Computed values

ScPaS4 in C2/m | r2SCAN + SOC | valence spin splitting 0.00 meV | valence spin splitting coefficient α 0.00 eV Å | conduction spin splitting 0.00 meV | conduction spin splitting coefficient α 0.00 eV Å
CaZrSb2 in R-3m, No. 166 | r2SCAN+rVV10 | calculated band gap with spin-orbit coupling 0.00 eV
CuGeF6 in P-1, No. 2 | HSE | sizes of the largest moments within atomic spheres (Cu) 0.85 μB
NaGdTiO4 in P4/nmm, No. 129 | HSE | calculated band gap 4.2 eV
Pt2ZrAl in Pnma, No. 62 | r²SCAN | resistivity times mean free path along worst axis 47.5 ×10⁻¹⁶ Ω m²
Ba2RhAs in Amm2, No. 38 | r2SCAN+rVV10 | field gradient Vzz (Rh) -17.1 ×10²¹ V/m² | field gradient's asymmetry (Rh) 0.05 | field gradient Vzz (As) -4.87 ×10²¹ V/m² | field gradient's asymmetry (As) 0.61 | quadrupole coupling size (As) 36.6 MHz | highest NQR line (As) 19.4 MHz
(H3O)UVO6 in P21/c, No. 14 | r2SCAN+rVV10 | elastic constant (C11) 43.8 GPa | elastic constant (C12) 31.2 GPa | elastic constant (C13) 30.4 GPa | elastic constant (C22) 94.6 GPa | elastic constant (C23) 40.7 GPa | elastic constant (C33) 121 GPa
Cs2RhBr2Cl4 in I4/mmm, No. 139 | r2SCAN+rVV10 | site moments (Rh) 0.53 μB | site moments (Br) 0.09 μB | site moments (Cl) 0.03 μB
Sc4GaSnN2 in P-6m2 | r²SCAN | electrons per atom (filled shells, Sn 5s) 1.5 | band centre from the Fermi level (filled shells, Sn 5s) -7.49 eV | electrons per atom (filled shells, Sn 5p) 2.9 | band centre from the Fermi level (filled shells, Sn 5p) -2.99 eV | electrons per atom (filled shells, N 2p) 4.2 | band centre from the Fermi level (filled shells, N 2p) -4.16 eV
Ba3PuTe4 in Cmmm, No. 65 | r2SCAN+rVV10 | site moments (Pu) 5.46 μB
Sc5Au4Ga in P4/mmm, No. 123 | r²SCAN | elastic constant (C11) 143 GPa | elastic constant (C12) 88.4 GPa | elastic constant (C13) 95.3 GPa | elastic constant (C33) 136 GPa | elastic constant (C44) 56.1 GPa | elastic constant (C66) 56.9 GPa
Ba2ScMoO6 in P42/mnm, No. 136 | r2SCAN+U | nearest neighbours (Mo–O) 1.92 Å | nearest neighbours (Sc–O) 2.08 Å | nearest neighbours (Ba–O) 2.89 Å